Simulation summary

compound; system; theory; remark; r‡(N–H) for the reacting atoms [angstrom]; r‡(O–H) for the reacting atoms [angstrom]; r‡(Hf–O) for the reacting atoms [angstrom]
a-HfO2 with a surface OH coverage of 6.7 per nm²; "reaction Hf(NEtMe)4 → HfC12H32N4(H)* (in which the surface's O-H bond parts, with what it took from the surface in brackets; Hf(NEtMe)4 = tetrakis(ethylmethylamido)hafnium) at a full inhibitor layer of ethanol (bound by EtOH + OH* → C2H5O* + H2O; 5.9 per nm²), less one molecule per cell,, cell footprint 1.19 nm²"; r²SCAN+rVV10; "an unconfirmed saddle; one patch of a glass that a learned potential made"; 1.30; 1.20; 4.38